First-principles data

GGA-PBEsol predicts that zirconium titanium tin oxide (Zr$_{2}$TiSnO$_{8}$) (Pmma, No. 51) (remark: doubtful: the cell and its end members may not have kept one structure) has an alloy formation enthalpy from the Pmma parent compounds ZrTiO$_{4}$ and ZrSnO$_{4}$ of -1.865 meV atom⁻¹.